Computed values

formula  symmetry  system  functional  work function [eV]
tetragonal Ti4Fe (100)  I4/m  film thickness 10.6 Å  r2SCAN meta-GGA  3.78
rhombohedral Co4ZnGa3 (10-10)  R-3m  film thickness 4.6 Å  DFT (PBEsol)  4.25
Fe6Co  -  slab model of the (11-20) surface, ~10 Å slab cut parallel to {321} of the cubic parent structure, with Ru occupying the outermost Fe sites  DFT-LDA  4.82
monoclinic TaNb6Mo2 (001)  C2/m  film thickness 9.2 Å  r2SCAN meta-GGA  3.67